First-principles data

## gaseous VMe3, name: trimethylvanadium
binary-encounter-Bethe (BEB) theory on Hartree-Fock orbitals with an ωB97M-V threshold results
remark: not checked against measurements
electron-impact ionization rate coefficient (Maxwellian electrons, kT = 2 eV): 4.7e-16 m³/s

## clean Co(0001), surface Co atom (bonded to 9 Co, and to Cl and Al of the adsorbate; level with the adsorbate-free surface's top heavy atom) beside intact adsorbed AlMe2Cl, coverage 1.19 per nm²
r2SCAN ΔSCF on r2SCAN+rVV10 geometries results
remark: its lab check passed, but had no case like this; partly dissociated, with a bond stretched by over 18%; its calibration, in a metal, may not carry over; at best metastable, as a reacted form is lower; about the mean of a spin-split line
core-level Co 2p3/2 binding energy (from the Fermi level, calibrated to one measured line): 778.30 eV

## monoclinic ZrO2 [P21/c], Ge on Zr's site next to Ti on Zr's site, charge -2
r2SCAN meta-GGA results
Bader charge of Zr (one atom 3.1 Å from the defect's centre): 2.64 e
Bader charge of O (one atom 3.2 Å from the defect's centre): -1.32 e
Bader charge of O (one atom 3.6 Å from the defect's centre): -1.32 e
Bader charge of O (one atom 3.7 Å from the defect's centre): -1.34 e
Bader charge of O (one atom 3.9 Å from the defect's centre): -1.34 e
Bader charge of O (one atom 4.0 Å from the defect's centre): -1.31 e

## rutile-structured TiO2 with 2 lanthanum substituted for titanium and 2 interstitially incorporated lithium per 8 formula units, lowest arrangement found, stress-free, space group P1, the ideal rutile cell's axes a ≤ b
DFT-LDA results
remark: the same calculation in PBEsol on the r2SCAN+rVV10 structure missed its lab check; the rutile cell is partly reconstructed; another form of the cell is lower in this method
optical permittivity along a: 4.99
optical permittivity along b: 4.87
optical permittivity along c: 5.16

## one Na atom on free-standing monolayer graphene with a pore from four removed atoms (one C and its three nearest neighbours) edged by 6 atoms each bearing one H, where it lands
r2SCAN+rVV10 results
shortest Na-H distance: 2.51 Å

## CH2NH* on Al/Cu-terminated θ-CuAl2(101)
detailed balance with unit sticking on rev-vdW-DF2 results
remark: this method missed its lab check on binding energies
log10 of the desorption rate constant in s⁻¹ (200 °C): 0.8
log10 of the desorption rate constant in s⁻¹ (300 °C): 3.8
log10 of the desorption rate constant in s⁻¹ (400 °C): 5.8

## bare β-Si3N4(0001), surface N atom (bonded to H and 2 Si; 0.4 Å below the adsorbate-free surface's top heavy atom; one of 3 alike) beside reacted SiMe4 (split into C4H9Si (on Si) and 3 × H (on N)), coverage 0.67 per nm²
PBEsol ΔSCF on r2SCAN+rVV10 geometries results
remark: its lab check passed, but had no case like this; the surface is metastable, as it has a lower form; other products may be lower
core-level N 1s binding energy (from the vacuum level of the adsorbate-free surface, calibrated to one measured line): 403.30 eV
core-level N 1s binding-energy shift (relative to the substrate's own line): 0.49 eV

## amorphous oxide of In and Zn in the atomic ratio 2:1, In atom (with a share of the trapped electrons; neighbours O at 2.12, 2.12 and 2.18 Å; nearest metal In at 2.85 Å; 3.11 Å from the defect) at interstitial H (charge -1; as a hydroxyl; nearest metals Zn at 2.4 Å, In at 2.5 Å, Zn at 2.6 Å, In at 2.8 Å and In at 3.1 Å)
LAK on r2SCAN geometries results
remark: such values missed their lab check, which had only other elements; a learned potential made the glass; metals trap two of the electrons, and in HSE06 such forms are almost never as stable as charge +1; includes a lasting rearrangement of the glass
quadrupole coupling C_Q of ¹¹⁵In: 257 MHz
field-gradient asymmetry η: 0.52

## single Mo adatom on one layer of pseudomorphic Pd on Cu(111)
r2SCAN+rVV10 results
remark: a lower site may have been missed; the adatom is metastable, as it's lower once it enters or rearranges the surface; the adatom is partly embedded, or the surface buckles under it; the added element's arrangement is assumed
energy change on exchange with a surface atom: -1.393 eV

## amorphous oxide of In and Zn in the atomic ratio 1:2, O atom (bonded to 1 In and 3 Zn; 3.24 Å from the defect) at an O vacancy with one H 3.9 Å away (charge -1; as H on metal; the missing O was bonded to 1 In and 3 Zn; the metals nearest to the vacant site are In at 1.7 Å, Zn at 1.8 Å, In at 2.4 Å, In at 2.5 Å and Zn at 3.2 Å)
r2SCAN meta-GGA results
remark: not checked against measurements; a learned potential made the glass; it may ionize in a larger cell; metals trap two of the electrons, and in HSE06 such forms are almost never as stable as charge +1; includes a lasting rearrangement of the glass; without the cell's charged background, about 0.2 eV higher per unit of positive charge; with the core hole its sign may differ
initial-state O 1s binding-energy shift (relative to its element's mean in the defect-free film): 0.16 eV
initial-state O 1s binding-energy shift (relative to the same atom without the defect): -0.24 eV

## AlN, layered hexagonal, buckling suppressed by constraint, cation-site dopants Ca (8.33%) and Hf (8.33%), clamped to the wurtzite phase's (0001) plane at -3% biaxial strain, one quasi-random Al40Ca4Hf4N48 cell
r2SCAN+rVV10 results
remark: not checked against measurements
energy relative to the wurtzite film: 591.1 meV per formula unit

## In on As's site near the interface of HfO2 on In-terminated InAs(001), 1.1 Å into the InAs from interface 2, the lower cation-terminated (001) face of InAs against HfO2, at a site bonded to 4 In
HSE06 hybrid DFT results
remark: one site in one model; one charge is only metastable; includes a wider rearrangement of the stack; not converged with the cell's size; this method missed its lab check; includes rebonding
vertical level above valence band of InAs (charge +3 to +4): -0.37 eV
relaxation energy after the vertical transition (charge +3 to +4): 1.20 eV
mass-weighted displacement ΔQ between the charge states (+4/+3): 10.8 amu^½ Å